Calculated properties

a freestanding (111)-oriented ZrO2 thin film 6 cation layers thick, cut from the ferroelectric orthorhombic Pca2_1 phase (polar axis c, with 1 × (OH⁻ added on the positive face and H⁺ added on the negative face), doped with 1 Al for Zr and 1 interstitial H per 46 Å² cell, dopants in the outermost cation layer at the polarization's positive face) was studied in one-shot HSE06 on r2SCAN+rVV10 orbitals and geometries (remark: not checked against measurements), where its energy to incorporate Al from α-Al₂O₃ and H2O while expelling monoclinic ZrO2 equals -0.234 eV per Al.

an unsupported w-GaN(0001) film (P6_3mc, 7 cation layers) (2×2 cell, with 3 × (OH⁻ added on the positive face and H⁺ added on the negative face), doped with 1 Al for Ga per 35 Å² cell, dopants in the middle layers) was studied in PBEsol on r2SCAN+rVV10 geometries (remark: not checked against measurements), where its solution energy (taking up wurtzite AlN and giving off wurtzite GaN) equals 0.039 eV per Al.

the 6-cation-layer unsupported (101) slab of anatase TiO2 (space group I41/amd) (2×1 cell, bare, doped with 1 Al for Ti and 1 F for O per 39 Å² cell, dopants in the outermost cation layer) was studied in one-shot HSE06 on r2SCAN+rVV10 orbitals and geometries (remark: not checked against measurements), where its solution energy (taking up corundum and HF and giving off rutile TiO2 and H2O) equals -0.465 eV per Al.

Within LDA on r2SCAN+rVV10 geometries, a freestanding (-111)-oriented monoclinic HfO2 (P21/c) thin film with a thickness of 6 cation layers (with 2 H2O taken up on each face, doped with 2 Al for Hf and 1 O vacancy per 44 Å² cell, dopants in the second cation layer) (remark: not checked against measurements) is found to have a solution energy relative to corundum and monoclinic HfO2 of 1.127 eV per Al.